Simulation summary

At the DFT-HSE06 level, Al-site Sn in InAlPAs in I2<sub>1</sub>2<sub>1</sub>2<sub>1</sub>, No. 24 (1 out of 8) shows a theoretical widest DOS gap near the Fermi level E<sub>F</sub> of 1.585 eV and a theoretical energy separation between the highest filled and lowest empty states of 0.000 eV.
At the AM05 level, N-site P in magnesium hafnium nitride MgHfN<sub>2</sub> in R-3m, No. 166 (1 out of 14) shows a theoretical widest DOS gap near the Fermi level E<sub>F</sub> of 0.891 eV and a theoretical energy separation between the highest filled and lowest empty states of 0.891 eV.
At the r²SCAN+SOC level, Ge-site Ti in magnesium orthogermanate in Imma, No. 74 (1 out of 4) shows a theoretical widest DOS gap near the Fermi level E<sub>F</sub> of 3.267 eV and a theoretical energy separation between the highest filled and lowest empty states of 3.267 eV. Experiment gives Mg2GeO4 (spinel, Fd-3m) an optical gap of 5.1 eV (film, spectroscopic ellipsometry).
According to DFT (LDA), S substituting for Se in InGa3Te3Se in P3m1 (1 in 4) has a theoretical widest DOS gap near the Fermi level E<sub>F</sub> of 0.402 eV and a theoretical energy separation between the highest filled and lowest empty states of 0.402 eV.
At the r²SCANh level, Si-site Sn (6-fold site) in HfGe<sub>2</sub>Si<sub>3</sub>N<sub>8</sub> in C2/m, No. 12 (1 out of 6) shows a theoretical widest DOS gap near the Fermi level E<sub>F</sub> of 2.353 eV and a theoretical energy separation between the highest filled and lowest empty states of 2.353 eV.
According to DFT-HSE06, As substituting for Se (site 2 of 4) in Hg5Zn2Se7 in P1 (1 in 14) has a theoretical widest DOS gap near the Fermi level E<sub>F</sub> of 0.273 eV and a theoretical energy separation between the highest filled and lowest empty states of 0.000 eV.
According to v2-sregTM, tetragonal SrHfO3 in I4/mcm has a theoretical widest DOS gap near the Fermi level E<sub>F</sub> of 4.252 eV and a theoretical energy separation between the highest filled and lowest empty states of 4.252 eV. Measurements on SrHfO3 (cubic perovskite, Pm-3m) find a band gap of 6.1 eV.
At the DFT-HSE06 level, a neutral Sb vacancy in GeBi2Sb2Te7 in P-3m1 (36-atom cell) shows a theoretical widest DOS gap near the Fermi level E<sub>F</sub> of 0.673 eV and a theoretical energy separation between the highest filled and lowest empty states of 0.000 eV.